Calculated properties

With r²SCAN, we obtain for K8Zn4Ge4O15(O2) (space group #4) an elastic shear modulus of 27 GPa and a Young's modulus of 71 GPa. Calculations on Ba5Ru8O24(O2)2 (space group #12) with r²SCAN yield an elastic shear modulus of 24 GPa and a Young's modulus of 65 GPa. With r²SCAN+rVV10, we obtain for CsNb3O6 (space group #148) an elastic shear modulus of 39 GPa and a Young's modulus of 102 GPa. Calculations on La7BiO12 (space group #148) with r²SCAN+rVV10 yield an elastic shear modulus of 40 GPa and a Young's modulus of 109 GPa. With r²SCAN, we obtain for Pd2AuAl (space group #129) an elastic shear modulus of 45 GPa and a Young's modulus of 123 GPa. Calculations on Ba4ZrO6 (space group #167) with r²SCAN yield an elastic shear modulus of 39 GPa and a Young's modulus of 101 GPa. Calculations on Ba3Hf5O13 (space group #51) with r²SCAN yield an elastic shear modulus of 84 GPa and a Young's modulus of 218 GPa. With r²SCAN, we obtain for Na5Nb8O16 (space group P-3m1) an elastic shear modulus of 55 GPa and a Young's modulus of 137 GPa. Calculations on Heusler Ru2MnSi (space group #225) with r²SCAN yield an elastic shear modulus of 144 GPa and a Young's modulus of 365 GPa. With r²SCAN, we obtain for ThCu4Au (space group #216) an elastic shear modulus of 44 GPa and a Young's modulus of 119 GPa. With r²SCAN, we obtain for Hf3Pt2CuInSn2 (space group #156) an elastic shear modulus of 71 GPa and a Young's modulus of 183 GPa. With r²SCAN+rVV10, we obtain for Cs2Sc4O7 (space group #162) an elastic shear modulus of 53 GPa and a Young's modulus of 137 GPa. With r²SCAN, we obtain for Ta3SiB4 (space group #187) an elastic shear modulus of 188 GPa and a Young's modulus of 459 GPa. With r²SCAN, we obtain for RuPdCu (space group #166) an elastic shear modulus of 90 GPa and a Young's modulus of 237 GPa. Calculations on Ca5YGe3 (space group #44) with GGA-PBEsol yield an elastic shear modulus of 25 GPa and a Young's modulus of 62 GPa. Calculations on ThSiPO2N3 (space group P21/c) with r²SCAN yield an elastic shear modulus of 88 GPa and a Young's modulus of 225 GPa. Calculations on NaMg2GaTe4 (space group #31) with r²SCAN+rVV10 yield an elastic shear modulus of 10 GPa and a Young's modulus of 27 GPa. With r²SCAN+U+rVV10, we obtain for NaGdTi16Ge14O48 (space group #1) an elastic shear modulus of 31 GPa and a Young's modulus of 78 GPa. With r²SCAN+rVV10, we obtain for ScZr5Ru8Bi2 (space group #123) an elastic shear modulus of 73 GPa and a Young's modulus of 195 GPa. Calculations on spinel Li2MgTi3O8 with GGA-PBEsol yield an elastic shear modulus of 71 GPa and a Young's modulus of 177 GPa. With r²SCAN, we obtain for MgAl2Te4 (space group #164) an elastic shear modulus of 13 GPa and a Young's modulus of 32 GPa. Calculations on LuNi4As2 (space group P42/mnm) with r²SCAN yield an elastic shear modulus of 68 GPa and a Young's modulus of 179 GPa. Calculations on Sm5Ag2Sb (space group I4/mcm) with r²SCAN+rVV10 yield an elastic shear modulus of 22 GPa and a Young's modulus of 58 GPa. With r²SCAN, we obtain for ordered Hf0.5Ti0.5Fe (space group #225) an elastic shear modulus of 104 GPa and a Young's modulus of 265 GPa. Calculations on orthorhombic Cr2Mo3O12 with r²SCAN yield an elastic shear modulus of 35 GPa and a Young's modulus of 83 GPa. Calculations on NiF3 (space group R-3) with r²SCAN+U yield an elastic shear modulus of 45 GPa and a Young's modulus of 107 GPa. With r²SCAN, we obtain for Ti20Ga9Sn6 (space group #193) an elastic shear modulus of 83 GPa and a Young's modulus of 202 GPa. With r²SCAN+rVV10, we obtain for LiMg4InO6 (space group #129) an elastic shear modulus of 115 GPa and a Young's modulus of 277 GPa. Calculations on Ag3Al5S9 (space group #1) with r²SCAN+rVV10 yield an elastic shear modulus of 21 GPa and a Young's modulus of 55 GPa. With GGA-PBEsol, we obtain for CsTi6O6N3 (space group P-31m) an elastic shear modulus of 42 GPa and a Young's modulus of 110 GPa. Calculations on NaLi2Sc4W3Mo2Co2 (space group P4/mmm) with GGA-PBEsol yield an elastic shear modulus of 37 GPa and a Young's modulus of 93 GPa. Calculations on Y4As3Te (space group #221) with r²SCAN yield an elastic shear modulus of 53 GPa and a Young's modulus of 130 GPa.